DFT results

NbVO5 (P21/m), (010) surface, 3.7 Å film | vdW-DF | electron affinity 4.6 eV
Ag<sub>2</sub>SiSe<sub>3</sub> (P2<sub>1</sub>/c), (010) face, 3.4 Å film | HISS+SOC | electron affinity 3.2 eV
orthorhombic KCN (Pmmn), (001) face, 5.3 Å film | LDA | electron affinity 1.3 eV
Ca<sub>2</sub>AlNbO<sub>6</sub> (P2<sub>1</sub>/c), (010) face, 10.8 Å film | r2SCAN | electron affinity 2.9 eV
Pb<sub>3</sub>SnO<sub>6</sub> (R-3), (11-20) face, 5.9 Å film | r2SCAN | electron affinity 3.7 eV
ZrSSe (P2/m), 2D form, 4 layers | vdW-DF | electron affinity 5.4 eV
CdZn<sub>4</sub>Se<sub>3</sub>Te<sub>2</sub> (Imm2), (010) face, 8.4 Å film | PBEsol | electron affinity 3.9 eV
Al<sub>5</sub>P<sub>2</sub>As<sub>3</sub> (C2), (100) face, 8.8 Å film | HSE06 | electron affinity 4.5 eV
MgHg<sub>2</sub>Te<sub>3</sub> (Cc), (010) face, 6.9 Å film | PBEsol | electron affinity 3.9 eV
Pb<sub>5</sub>Se<sub>2</sub>Te<sub>3</sub> (Immm), (100) face, 8.9 Å film | LDA (remark: doubtful: the cells may differ in a second way, such as a distortion that only some of them made, so their differences needn't come from the stated change) | electron affinity 4.1 eV
HgGa2Se2 (C2/m), (010) surface, 7.5 Å film | TM | electron affinity 3.9 eV
Na<sub>2</sub>MgSnSe<sub>4</sub> (I-4), (100) face, 10.3 Å film | mTASK | electron affinity 3.4 eV